Simulation summary

Crystal, Symmetry, Method, Result
In-Ga-Bi compound InGaBi2, No. 122, r2SCAN+rVV10, luminous transmittance in daylight (10 nm film) 34 %; localized surface plasmon resonance quality factor −ε_1/ε_2 at 633 nm 0.00; R(633 nm) 41 %; polarization-dependent reflectance difference (633 nm) 0 points; mean imaginary relative permittivity ε″ due to interband transitions in the 800–2500 nm range 18.2; ⟨σ_abs⟩/V over the 700–1350 nm band for a small sphere in H₂O 4.7 μm² per μm³
stannite-type ZnCu2GeTe4, -, r2SCAN+rVV10, luminous transmittance in daylight (10 nm film) 51 %; localized surface plasmon resonance quality factor −ε_1/ε_2 at 633 nm 0.00; R(633 nm) 29 %; polarization-dependent reflectance difference (633 nm) 0 points; mean imaginary relative permittivity ε″ due to interband transitions in the 800–2500 nm range 7.8; ⟨σ_abs⟩/V over the 700–1350 nm band for a small sphere in H₂O 4.8 μm² per μm³
Nd5Co2O12, C2/m, r²SCAN, luminous transmittance in daylight (10 nm film) 74 %; localized surface plasmon resonance quality factor −ε_1/ε_2 at 633 nm 0.00; R(633 nm) 19 %; polarization-dependent reflectance difference (633 nm) 6 points; mean imaginary relative permittivity ε″ due to interband transitions in the 800–2500 nm range 2.3; ⟨σ_abs⟩/V over the 700–1350 nm band for a small sphere in H₂O 3.8 μm² per μm³
ZnCu2GeTe3Se, No. 8, r2SCAN+rVV10, luminous transmittance in daylight (10 nm film) 53 %; localized surface plasmon resonance quality factor −ε_1/ε_2 at 633 nm 0.00; R(633 nm) 28 %; polarization-dependent reflectance difference (633 nm) 1 points; mean imaginary relative permittivity ε″ due to interband transitions in the 800–2500 nm range 7.3; ⟨σ_abs⟩/V over the 700–1350 nm band for a small sphere in H₂O 4.6 μm² per μm³
titanium(II) sulfide, No. 187, r²SCAN, luminous transmittance in daylight (10 nm film) 25 %; localized surface plasmon resonance quality factor −ε_1/ε_2 at 633 nm 0.00; R(633 nm) 48 %; polarization-dependent reflectance difference (633 nm) 8 points; mean imaginary relative permittivity ε″ due to interband transitions in the 800–2500 nm range 23.3; ⟨σ_abs⟩/V over the 700–1350 nm band for a small sphere in H₂O 3.9 μm² per μm³
AuIrTe4, P2/m, r²SCAN, luminous transmittance in daylight (10 nm film) 20 %; localized surface plasmon resonance quality factor −ε_1/ε_2 at 633 nm 0.00; R(633 nm) 53 %; polarization-dependent reflectance difference (633 nm) 7 points
In2BiSb, I-42d, r2SCAN+rVV10, luminous transmittance in daylight (10 nm film) 36 %; localized surface plasmon resonance quality factor −ε_1/ε_2 at 633 nm 0.00; R(633 nm) 43 %; polarization-dependent reflectance difference (633 nm) 1 points; mean imaginary relative permittivity ε″ due to interband transitions in the 800–2500 nm range 9.8; ⟨σ_abs⟩/V over the 700–1350 nm band for a small sphere in H₂O 3.16 μm² per μm³
PbSi3, P-4m2, r2SCAN+rVV10, luminous transmittance in daylight (10 nm film) 23 %; localized surface plasmon resonance quality factor −ε_1/ε_2 at 1550 nm 0.00; R(1550 nm) 38 %; polarization-dependent reflectance difference (1550 nm) 1 points
calcium uranium platinum germanide (CaUPt2Ge2), No. 44, r²SCAN, luminous transmittance in daylight (10 nm film) 23 %; localized surface plasmon resonance quality factor −ε_1/ε_2 at 633 nm 0.00; R(633 nm) 54 %; polarization-dependent reflectance difference (633 nm) 5 points; red-green coordinate a* minus yellow-blue coordinate b* -4.6
ZrMnSi, Pnma, r2SCAN+rVV10, luminous transmittance in daylight (10 nm film) 22 %; localized surface plasmon resonance quality factor −ε_1/ε_2 at 633 nm 0.00; R(633 nm) 51 %; polarization-dependent reflectance difference (633 nm) 9 points
Ca-Mg-Sn compound CaMgSn, No. 62, r²SCAN, luminous transmittance in daylight (10 nm film) 12 %; localized surface plasmon resonance quality factor −ε_1/ε_2 at 633 nm 0.00; R(633 nm) 54 %; polarization-dependent reflectance difference (633 nm) 5 points; mean imaginary relative permittivity ε″ due to interband transitions in the 800–2500 nm range 3.3; ⟨σ_abs⟩/V over the 700–1350 nm band for a small sphere in H₂O 1.02 μm² per μm³
yttrium silicide (Y4Si3), No. 220, r²SCAN, luminous transmittance in daylight (10 nm film) 32 %; localized surface plasmon resonance quality factor −ε_1/ε_2 at 633 nm 0.00; R(633 nm) 48 %; polarization-dependent reflectance difference (633 nm) 0 points; mean imaginary relative permittivity ε″ due to interband transitions in the 800–2500 nm range 27.0; ⟨σ_abs⟩/V over the 700–1350 nm band for a small sphere in H₂O 5.0 μm² per μm³